Simulation summary

LAK on r2SCAN geometries gives an O atom (bonded to 2 Ga and 1 Zn; 3.34 Å from the defect) at an O vacancy (charge 0; the missing O was bonded to 1 In and 2 Zn; nearest metals In at 1.7 Å, Zn at 1.7 Å, Zn at 2.9 Å, Ga at 3.1 Å and Ga at 3.3 Å) in amorphous InGaZnO4 with a low mass density of 5.24 g cm⁻³ (remark: such values missed their lab check; a learned potential made the glass) an electric quadrupole coupling constant C_Q of the O-17 nucleus of -3.92 MHz.
scalar-relativistic r2SCAN gives an isolated pair of neutral W and Tl atoms (lowest electronic state found) an energy of the second-lowest electron configuration found relative to the lowest at r = 1.8 Å of 0.33 eV, an energy of the second-lowest electron configuration found relative to the lowest at r = 2 Å of 0.37 eV, an energy of the second-lowest electron configuration found relative to the lowest at r = 2.2 Å of 0.10 eV, an energy of the second-lowest electron configuration found relative to the lowest at r = 2.4 Å of 0.28 eV and an energy of the second-lowest electron configuration found relative to the lowest at r = 2.6 Å of 0.55 eV.
PBEsol with spin–orbit coupling + Landauer transport gives the CsCl-type IrAl(110) / 7.9 F atoms per nm² / CsCl-type IrAl(110) junction (listed from the bottom up, close-packed rows parallel) (remark: the same calculation in r2SCAN missed its lab check on sharp joins of pure metals; an idealized interface; a lower structure may exist) an ASR (area-specific resistance) of 11.1 fΩ m², an average reflection probability R of 76.9 % and a Landauer–Büttiker conductance per unit area of 0.06957 ×10¹⁵ S/m².
optB88-vdW//rev-vdW-DF2 gives cleavage of hydrogen from surface-bound C2H2, with CHC and H both staying adsorbed, on θ-CuAl2(001) terminated by aluminum (remark: the same calculation in rev-vdW-DF2 missed its lab check) an activation energy (Ea) relative to the adsorbed reactant state of 1.54 eV and an apparent activation barrier, referenced to the gas-phase reactant of -0.70 eV.
r2SCAN ΔSCF on r2SCAN+rVV10 geometries predicts that a surface Zn atom (bonded to 3 O, and to N of the adsorbate; 1.1 Å below the adsorbate-free surface's top heavy atom) beside the adsorbed product of the step OH* + aniline → NHPh* + H2O on hydroxylated wurtzite ZnO(0001), with 5.6 bridging OH per nm² (coverage 0.92 per nm²) (remark: the slab has an unscreened polarization field; the slab's own field lowers the top's lines by roughly 0.2 eV against the substrate's; the product may have lower forms) has a Zn 2p3/2 chemical shift referenced to the substrate's own Zn 2p3/2 line of 0.17 eV and an initial-state part of BE(Zn 2p3/2) − BE(substrate Zn 2p3/2) of 0.16 eV.
rev-vdW-DF2 predicts that Co(CH3CH(CH2)NC(CH3)NCH(CH3)CH3)* on Co/Si-terminated CoSi(100) (remark: this method missed its lab check) has a formation energy referenced to solid Co and gas-phase CH4, NH3 and H2 of 5.68 eV.
RPBE//r2SCAN+rVV10 predicts that the reaction Hf(OiPr)4 → C12H27HfO4* + H* (by C-H scission; Hf(OiPr)4 = tetraisopropoxohafnium) on bare Cu(111) (1.48 nm² cell) (remark: r2SCAN+rVV10 missed its lab check on barriers) has an activation barrier from the adsorbed state of 1.24 eV and a TS energy relative to separated reactants of 2.44 eV.
r2SCAN-D4//ωB97X-D3(BJ) predicts that gaseous pyrazine (remark: this method's mean absolute error is over its lab check's limit; more diffuse functions might bind the anion more; the ion is at best metastable) has an adiabatic EA of 0.10 eV.
PW6B95-D3(BJ)//ωB97X-D3(BJ) gives the gas-phase oxidative addition Ir(C2H4)(acac) + H2O → IrH(C2H4)(acac)(OH) (acac: acetylacetonate) (remark: the same calculation in ωB97M-V missed its lab check on transition metals' reaction enthalpies) a ΔHr(T = 298 K) of -105.8 kJ/mol.
ωB97M-V//ωB97X-D3(BJ) predicts that gaseous AlMe2 (name: dimethylaluminium) has an Al(3p) character of the hole left by vertical ionisation of 40 %, an Al(3s) character of the hole left by vertical ionisation of 29 %, a C(2p) character of the hole left by vertical ionisation of 15 %, a H(1s) character of the hole left by vertical ionisation of 5 %, a C(2s) character of the hole left by vertical ionisation of 4 % and a proportion of the orbital vacated on vertical ionisation lying outside the occupied shells of the free atoms of 7 %.
rev-vdW-DF2 gives the reaction TaCp(CO)4(g) + 2 SiH4(g) → TaSi2(s) + 5/2 C2H2(g) + 4 CO(g) + 4 H2(g) (remark: this method missed its lab check, putting depositions too far uphill) a ΔEel for the reaction of 7.50 eV, a ΔG at 200 °C with each gas at 1 bar of 1.98 eV, a ΔG at 300 °C with each gas at 1 bar of 0.95 eV and a ΔG at 400 °C with each gas at 1 bar of -0.09 eV.
r2SCAN predicts that a Ga dangling bond (two As and one O neighbours) near the interface of Al2O3 on Ga-terminated GaAs(001) (0.8 Å into the GaAs from interface 1, the upper cation-terminated (001) face of GaAs against Al2O3, total charge -1, reaction: Ga-H + H in a bond of the channel → bare Ga + H2) (remark: one path at one site in one model; the H2 is bound to the site; an end point may not be fully relaxed; not checked against measurements) has an energy of the transition state relative to the neutral dangling bond alone, H2 in the gas and an electron at the conduction edge of GaAs of 0.64 eV and an energy of the final state relative to the neutral dangling bond alone, H2 in the gas and an electron at the conduction edge of GaAs of 0.50 eV.
r2SCAN predicts that a Zn atom (bonded to 4 O; 3.87 Å from the defect) at an O vacancy holding one H (charge -1; as H on metal; the missing O was bonded to 2 In and 2 Zn; nearest metals Zn at 1.9 Å, Zn at 2.0 Å, In at 2.2 Å, In at 2.4 Å and Zn at 3.3 Å) in amorphous In-Zn oxide (In:Zn = 1:2) (remark: such values missed their lab check; a learned potential made the glass; it may ionize in a larger cell; metals trap two of the electrons, and in HSE06 such forms are almost never as stable as charge +1) has a nuclear quadrupole coupling constant C_Q of ⁶⁷Zn of 18.6 MHz and a ηQ of 0.41.
r2SCAN on HSE06 geometries predicts that a vacancy on the Hf sublattice in baddeleyite-type hafnium oxide (charge -1, spin 1/2, about C1 symmetry, nucleus: O with 3 Hf at 2.06 to 2.09 Å, 2.89 Å from the atom with the most spin) (remark: the state is in doubt; in a test radical the isotropic part was over 25% off the all-electron value) has an isotropic hyperfine interaction with the oxygen-17 nucleus of -5.13 MHz and an A_dip(¹⁷O) (A∥ = A_iso + 2A_dip) of -3.16 MHz.
LAK on r2SCAN geometries gives a Ga atom (bonded to 4 O; 3.79 Å from the defect) at interstitial H (charge +1; as a hydroxyl; nearest metals In at 2.6 Å, In at 2.6 Å, In at 2.7 Å, In at 2.8 Å and Zn at 3.5 Å) in amorphous indium gallium zinc oxide with an atomic ratio of In:Ga:Zn = 5:1:6 (remark: such values missed their lab check; a learned potential made the glass; includes a lasting rearrangement of the glass) a ⁷¹Ga quadrupolar coupling constant C_Q of 12.5 MHz.
PBEsol gives In_3 on TiN(111):O, with O in all sites of the next N layer (most stable cluster geometry obtained, surface reaction not included) (remark: the same calculation in r2SCAN+rVV10 missed its lab check; an idealized termination) a cluster binding energy per atom vs. separated adatoms on the surface (positive = bound) of -0.19 eV, an energy required to detach a single atom from the cluster onto the bare surface as an isolated adatom of -0.31 eV and a binding energy per atom relative to free atoms (positive = bound) of 2.55 eV.